Simulation summary

r²SCAN with HSE06 band edges gives interstitial O in scheelite SrWO4 [I41/a] (in the growth that favours it most) a defect formation energy with EF halfway between the VBM and CBM of 2.44 eV.
r²SCAN gives the (010) surface of Y2ScCrS6 [P21/c] (ending in S over S and Y, from the bulk band edges) a CBM depth below vacuum of 4.63 eV.
HSE gives N on O's site in Al2Sn(BO3)2F2 [I41/amd] (site 16h at 0 0.01 0.88) (remark: further charges may be stable) an acceptor ionization energy (0/-1) of 1.15 eV and a (0/-1) thermodynamic transition level below the conduction band edge of 4.18 eV.
r²SCAN gives the (10-12) surface of Sr2PtGa3 [P-6m2] (top layer PtGa, then Sr) an electron work function of 3.33 eV.
HSE predicts that the (100) surface of Na3OCl [Pm-3m] (ending in half a plane of NaCl over Na2O, from the bulk band edges) has a CBM depth below vacuum of 0.87 eV.
r²SCAN with HSE06 band edges gives a carbon dopant on an oxygen site in KNa2O(OH) [I4mm] (Wyck. 2a, frac. coords. 0 0 0.36) a (+2/+1) thermodynamic transition level above the valence band edge of 1.16 eV, a (+2/+1) thermodynamic transition level below the conduction band edge of 2.69 eV, a (+1/-1) thermodynamic transition level above the valence band edge of 2.96 eV and a (+1/-1) thermodynamic transition level below the conduction band edge of 0.89 eV.
r²SCAN predicts that the (11-20) surface of Sr3ZnRhO6 [R-3c] (ending in 2 Sr over 2 O) has a mean in-plane tensile surface stress of 1.0 N/m.
r²SCAN+rVV10 predicts that the (100) surface of CaLa2Se4 [I-42d] (top layer half a layer of Se, then 2 Ca, from the bulk band edges) has an ionization potential (IP) of 4.94 eV.